LuSi₂Zr (#38) / LDA (remark: doubtful: it includes the strain energy of another functional's geometry) / formation enthalpy -0.92 eV atom⁻¹
Ag₃Au₃In₅Pd (#156) / GGA-PBEsol / formation enthalpy -0.07 eV atom⁻¹
Au4CdHgBr8 (Amm2) / optB88-vdW (remark: doubtful: it relaxed to a cell whose proportions differ from the given one's by over 8%) / formation enthalpy -0.49 eV atom⁻¹
Ag₈AuLa₁₀Zn (#139) / r²SCAN / formation enthalpy -0.33 eV atom⁻¹